First-principles data

- diffusion of copper along the Σ3 (112)[1-10] symmetrical tilt grain boundary in face-centered cubic aluminum: PBEsol (remark: the same calculation in r2SCAN missed its lab check; may depend on the cell's width) migration energy of the Cu–vacancy pair on Al sites along [1-10] 0.83 eV